Task: estimate the r2SCAN+rVV10 result for the band of the O-H stretch of hydrogen-bonded OH bonded to Si (the lower in wavenumber of 2 such; one mode per cell) at the reacting site after the step O-H* + Hf(OMe)4 → O-Hf(OMe)3* + MeOH on SiO₂(101) (α-cristobalite, 4.9 single silanols/nm²) (1.6 nm² cell) (remark: such values missed their lab check in r2SCAN+rVV10; the product may have lower forms; rough for a hydrogen-bonded group).
Answer: Morse estimate of the anharmonic vibrational wave number 3018 cm^-1